We ran r²SCAN on r²SCAN+rVV10 geometries on a surface O atom (bonded to H, and to Si of the adsorbate; donating an H bond to O; 0.1 Å below the adsorbate-free surface's top heavy atom) beside reacted SiBr4 (split into Br3HOSi (with OH from the slab, with no bond to the surface) and Br (on Al)) on amorphous Al2O3 with 7.2 OH per nm² (coverage 0.90 per nm²) (remark: one small patch, and a learned potential made the glass; the surface is metastable, as it has a lower form; other products may be lower) and found that its ground-state q_Bader(O) is -1.50 e and its Bader atomic charge q(O) in the core-hole final state, hole charge counted is -0.88 e.
We ran r²SCAN+rVV10 on an unsupported 6-cation-layer slab model of the brookite TiO2 (100) surface (planes indexed using lattice constants 9.2, 5.4, 5.1 Å, after adsorption of 4 H2O on each face of the 28 Å² cell) (remark: not checked against measurements) and found that its average Bader charge per cation in cation layer 1 from each surface, both sides averaged is 2.32 e, its average Bader charge per cation in cation layer 2 from each surface, both sides averaged is 2.36 e and its average Bader charge per cation in cation layer 3 from each surface, both sides averaged is 2.35 e.
When polar orthorhombic (Pca21) HfO2 with Si on 3.12% of the cation sites and Sn on 3.12% of the cation sites (zero external stress, random alloy modelled by one Hf30SiSnO64 SQS) is calculated with r²SCAN (remark: not checked against measurements), the ⟨ε∞⟩ is 4.65.
We ran transition-state theory on ωB97M-V//r²SCAN+rVV10 on the reaction O-SnBr3* + H2O → O-SnBr2(OH)* + HBr (co-reactant's ligand exchange; following O-H* + SnBr4 → O-SnBr3* + HBr; the grafted Sn is bonded to two O of the surface) on amorphous InGaZnO4 with 6.9 OH per nm² (1.16 nm² cell) (remark: r2SCAN+rVV10 missed its lab check on barriers; a lower path may exist; one patch of a glass that a learned potential made; the barrier may be largely the molecule's release from another site; the products lie above the transition state; the saddle may be that of another motion) and found that its log₁₀ of the first-order rate constant for reaction from the adsorbed state, in s⁻¹, at 400 °C is 2.6.
We ran r²SCAN+rVV10 on the reaction RuO4 → RuO3* + O* (dissociative adsorption) on unpassivated TiN(100) surface (1.16 nm² surface cell) (remark: other bonds change too; the saddle covers only a later part of the step) and found that its zero-point vibrational correction to Ea, from the start of the path is -0.01 eV and its zero-point correction to ETS, with the separated reactants as the zero of energy is 0.01 eV.
When gaseous OsF (name: osmium monofluoride) is calculated with binary-encounter-Bethe (BEB) theory on Hartree-Fock orbitals with an ωB97M-V threshold (remark: not checked against measurements; its ionization threshold is unsure; Hartree-Fock's electronic state may differ from DFT's), the total electron impact ionisation cross-section at 70 eV is 6.28 Å², the total electron impact ionisation cross-section at 100 eV is 6.23 Å², the total electron impact ionisation cross-section at 200 eV is 5.20 Å², the total electron impact ionisation cross-section at 500 eV is 3.22 Å² and the total electron impact ionisation cross-section at 1000 eV is 2.00 Å².
We ran RPBE on rescaled r²SCAN geometries on helium in an interstitial position in metallic rhodium (space group Fm-3m) (helium pressure of 1 bar, provided no compound is formed) (remark: not checked against measurements) and found that its common logarithm of the equilibrium He-to-host atom ratio in solid solution at 100 °C is -75.0, its common logarithm of the equilibrium He-to-host atom ratio in solid solution at 400 °C is -43.9 and its common logarithm of the equilibrium He-to-host atom ratio in solid solution at 800 °C is -29.5.
We ran r²SCAN with HSE06 band edges on silicon in an interstitial position in cubic boron arsenide (space group F-43m) (remark: a lower state may be missing) and found that its (+2/0) level relative to the valence band maximum is 0.96 eV, its (+2/0) level's depth below the conduction band minimum is 0.87 eV, its (0/-1) level relative to the valence band maximum is 1.51 eV and its (0/-1) level's depth below the conduction band minimum is 0.32 eV.